Calculated properties

[transition-state theory on r2SCAN+rVV10] clean Si(001)-(2×1) under +3.0% biaxial strain, reaction SiH2Cl2(g) → SiH2Cl* + Cl* (dissociative adsorption; the two halves go to facing atoms of two dimer rows) at whichever two nearby dimer atoms give the lowest path (bare Si and bare Si), in-plane supercell area 2.51 nm² (remark: this method missed its lab check on barriers; a bare dimer is flat rather than buckled in some state; a barrierless path may exist; on this stretched face a flat dimer may be lower): common logarithm of the barrier-crossing frequency per free site, in s⁻¹, from the gas at 1 Torr and 400 °C = 4.2, common logarithm of the barrier-crossing frequency per free site, in s⁻¹, from the gas at 1 Torr and 600 °C = 3.7, common logarithm of the barrier-crossing frequency per free site, in s⁻¹, from the gas at 1 Torr and 800 °C = 3.4, common logarithm of the barrier-crossing frequency per free site, in s⁻¹, from the gas at 1 Torr and 1000 °C = 3.2